Compound  Space group  Case  Functional  Result
Zr<sub>3</sub>GaN  Cmcm, No. 63  -  LDA  density of states within about 0.4 eV of the Fermi level 0.620 states/eV per atom
indium(I) sulfide  R-3m, No. 166  -  HSE12s  density of states within about 0.4 eV of the Fermi level 0.283 states/eV per atom
In3Ga3Al2P8  Pm  neutral In-on-Al antisite (site 2 of 2), 32-atom cell  optB86b-vdW  calculated widest gap near the Fermi level 0.950 eV; calculated gap between filled and empty levels 0.950 eV
WMo2Al8  C2/m  Ga substituting for Al (next to 8 Al, 3 Mo and 1 W), 1 in 24  HSE12s  density of states within about 0.4 eV of the Fermi level 0.110 states/eV per atom